1. amorphous SiO₂ with 4.1 OH/nm², reaction O-[C10H23Si]* + Ru(EtCp)2 → O-Ru(EtCp)* + [C10H23Si]EtCp (Ru(EtCp)2 = bis(ethylcyclopentadienyl)ruthenium) at a full inhibitor layer of (dimethylamino)dimethyl(octyl)silane (bound by SiMe2(nOct)(NMe2) + H* → SiC10H23* + C2H7N; 2.8 per nm²), less one molecule per cell,, in-plane cell area 1.45 nm², pressure of the gas 10 Pa: transition-state theory on optB88-vdW//r²SCAN+rVV10 (remark: not checked against measurements; from a constrained structure, not a true saddle; one patch of a glass that a learned potential made; the reference layer relaxed to a lower form; the slab has a lower form; with estimated vibrations) log10 k_fwd (k_fwd in s⁻¹, adsorbed reactant) at 250 °C -42.2
2. amorphous HfO₂ with 6.7 OH/nm² after O-H* + Ru(dmpd)2 → O-Ru(dmpd)* + Hdmpd, reaction Ru(dmpd)* + H2 → RuH(dmpd)* + H* (with that H on an atom that held the fragment), in-plane cell area 1.19 nm², pressure of the gas 10 Pa: transition-state theory on optB88-vdW//r²SCAN+rVV10 (remark: not checked against measurements; one patch of a glass that a learned potential made; the precursor's own reaction is doubtful) log10 k_fwd (k_fwd in s⁻¹, adsorbed reactant) at 250 °C 4.2
3. bare tungsten(110), reaction SiH2(NEt2)2 → SiH(NEt2)2* + H* (SiH2(NEt2)2 = bis(diethylamino)silane) at a full inhibitor layer of butanethiol (bound by BuSH → C4H9S* + ½ H2; 6.1 per nm²), in-plane cell area 1.48 nm², pressure of the gas 10 Pa: transition-state theory on rev-vdW-DF2//r²SCAN+rVV10 (remark: not checked against measurements; from a constrained structure, not a true saddle; the inhibitors move aside, over an unknown barrier; with estimated vibrations) log10 k_fwd (k_fwd in s⁻¹, adsorbed reactant) at 250 °C -74.8
4. bare Cu(111), reaction HfCl4 → HfCl3* + Cl* at a full inhibitor layer of benzoic acid (bound by PhCOOH → C7H5O2* + ½ H2; 5.4 per nm²), less one molecule per cell,, 1.48 nm² cell, gas at 10 Pa: transition-state theory on rev-vdW-DF2//r²SCAN+rVV10 (remark: not checked against measurements; from a constrained structure, not a true saddle; the inhibitors move aside, over an unknown barrier; the top may be a constrained point on the way into the layer; with estimated vibrations) log10 k_fwd (k_fwd in s⁻¹, adsorbed reactant) at 250 °C -0.9
5. TiN(111), with a full layer of O in the places of the next N, and H on one O in three, carrying the product of O-H* + Ru(tmm)(CO)3 → O-Ru(CO)3(tmm·H)*, reaction Ru(CO)3(tmm·H)* + H2 → RuH(CO)3(tmm·H)* + H* (with that H on an atom that held the fragment), in-plane cell area 0.93 nm², pressure of the gas 10 Pa: transition-state theory on optB88-vdW//r²SCAN+rVV10 (remark: not checked against measurements; from a constrained structure, not a true saddle; the precursor's own reaction is doubtful; the reference surface relaxed to a lower form; with estimated vibrations) log10 k_fwd (k_fwd in s⁻¹, adsorbed reactant) at 250 °C 6.0
6. amorphous Al₂O₃ carrying chemisorbed O-Ru(C₆H₆)(chd·H)* (from Ru(C₆H₆)(chd) + O-H*, H added to chd), 7.2 OH per nm², reaction Ru(C6H6)(chd·H)* + H2 → RuH(C6H6)* + chd·H2, in-plane cell area 1.11 nm², pressure of the gas 10 Pa: transition-state theory on HSE06-D3(BJ)//r²SCAN+rVV10 (remark: not checked against measurements; a higher saddle may lie on the way; a lower path may exist; one patch of a glass that a learned potential made; the slab has a lower form) log10 k_fwd (k_fwd in s⁻¹, adsorbed reactant) at 250 °C 4.4
7. a-WO₃:OH (4.1 nm⁻², W native-oxide model) after MoO₂Br₂ chemisorption, O-H* + MoO₂Br₂ → O-MoO₂Br* + HBr, reaction MoO2Br* + H2 → MoHOBr(OH)*, in-plane cell area 1.46 nm², pressure of the gas 10 Pa: transition-state theory on HSE06-D3(BJ)//r²SCAN+rVV10 (remark: not checked against measurements; one patch of a glass that a learned potential made; with estimated vibrations) log10 k_fwd (k_fwd in s⁻¹, adsorbed reactant) at 250 °C -3.2
8. 2×1 reconstruction of Si(100) with one NH₂ and one H coadsorbed on each dimer and NH₂ at the same end of every dimer in a row, reaction N-H* + RuO4 → N-RuO3(OH)*, in-plane cell area 1.18 nm², pressure of the gas 10 Pa: transition-state theory on optB88-vdW//r²SCAN+rVV10 (remark: r2SCAN+rVV10 missed its lab check on sticking probabilities; a lower, reacted state exists; an electron probably moves on adsorption; with estimated vibrations) log10 k_fwd (k_fwd in s⁻¹, adsorbed reactant) at 250 °C 2.5
9. bare ruthenium(0001), reaction [C7H5O2]* + Ru(tmm)(CO)3 → [C7H5O2]Ru(tmm)(CO)2* + CO (Ru(tmm)(CO)3 = tricarbonyl(trimethylenemethane)ruthenium) at a full inhibitor layer of benzoic acid (bound by PhCOOH → C7H5O2* + ½ H2; 1.9 per nm²), in-plane cell area 1.57 nm², pressure of the gas 10 Pa: transition-state theory on optB88-vdW//r²SCAN+rVV10 (remark: not checked against measurements; an unconfirmed saddle; with estimated vibrations) log10 k_fwd (k_fwd in s⁻¹, adsorbed reactant) at 250 °C -3.6
10. bare Mo(110), reaction MoO2Cl2 → MoOCl2* + O* at a full inhibitor layer of 1-octanethiol (bound by OctSH → C8H17S* + ½ H2; 5.9 per nm²), less one molecule per cell,, 1.54 nm² cell, gas at 10 Pa: transition-state theory on optB88-vdW//r²SCAN+rVV10 (remark: not checked against measurements; from a constrained structure, not a true saddle; its electronic state is in doubt; the inhibitors move aside, over an unknown barrier; the reference layer relaxed to a lower form; the top may be a constrained point on the way into the layer; with estimated vibrations) log10 k_fwd (k_fwd in s⁻¹, adsorbed reactant) at 400 °C 8.0
11. a-MoO₃ with 4.1 OH/nm² (Mo native oxide model), reaction Ru(tmm)(CO)3 → Ru(tmm)(CO)2* + CO (Ru(tmm)(CO)3 = tricarbonyl(trimethylenemethane)ruthenium) at a full inhibitor layer of acetic acid (bound by AcOH + OH* → C2H3O2* + H2O; 4.1 per nm²), less one molecule per cell,, in-plane cell area 1.46 nm², pressure of the gas 10 Pa: transition-state theory on rev-vdW-DF2//r²SCAN+rVV10 (remark: not checked against measurements; a structure isn't fully relaxed; from a constrained structure, not a true saddle; one patch of a glass that a learned potential made; the reference layer relaxed to a lower form; with estimated vibrations) log10 k_fwd (k_fwd in s⁻¹, adsorbed reactant) at 250 °C -2.6
12. a-Si₂N₂O with NH₂, OH and NH surface densities of 1.7, 3.4 and 3.4 nm⁻², reaction N-H* + Mo(PhEt)2 → N-Mo(PhEt)(PhEt·H)* (Mo(PhEt)2 = bis(ethylbenzene)molybdenum), in-plane cell area 1.18 nm², pressure of the gas 10 Pa: transition-state theory on rev-vdW-DF2//r²SCAN+rVV10 (remark: this method missed its lab check on sticking probabilities; a lower path may exist; crowded by its periodic images; its edge-sharing tetrahedra may be unusually reactive; one patch of a glass that a learned potential made; the slab has a lower form; with estimated vibrations) log10 k_fwd (k_fwd in s⁻¹, adsorbed reactant) at 250 °C -8.2